Calculated properties

Q: What does rev-vdW-DF2 give for SiH2I2(ads) → SiHI2(ads) + H(ads) on Si-terminated CoSi2(111), iPr-amd-precovered at 1.3 nm⁻² (1.49 nm² cell, iPr-amd: N,N'-diisopropylacetamidinate) (remark: the barrier may be too low, as DFT didn't follow the whole path)?
A: The Si-H bond length in the transition state (breaking bond) is 1.69 Å, the imaginary frequency of the transition state (magnitude, rigid slab) is 325 cm-1, the total net Bader charge of the adsorbed species in the TS geometry is -0.46 e and the E_ZPE(TS) − E_ZPE(IS) is -0.13 eV.

Q: What does rev-vdW-DF2 give for the elementary step SiH4* → SiH3* + H* on the Co/Si-terminated CoSi(100) surface precovered by 1.3 iPr-amd nm⁻² (1.56 nm² cell, iPr-amd: N,N'-diisopropylacetamidinate) (remark: the saddle has no imaginary mode on a rigid slab; the saddle is mainly another motion than the bond's breaking)?
A: The Si-H bond length in the transition state (breaking bond) is 1.92 Å, the total net Bader charge of the adsorbed species in the TS geometry is -0.15 e and the E_ZPE(TS) − E_ZPE(IS) is -0.04 eV.